Computed values

| Formula | Space group | System | Theory | Nearest-neighbor distance of Ti at the dislocation core [Å] | net charge of Ti at the dislocation core from Löwdin population analysis [e] | Distance of the lowest-energy site from the dislocation core centre [Å] | Percentage excess in Voronoi volume at its preferred site in the pristine core [%] |
|---|---|---|---|---|---|---|---|
| Au | Fm-3m | Ti on Au's site at the 1/2⟨110⟩ 60° dislocation, b = 1/2⟨110⟩, ξ ∥ ⟨110⟩, (111) glide plane, defect repeated periodically every 8.7 Å along the line | PBEsol | 2.72 | 0.17 | 5.8 | -1.2 |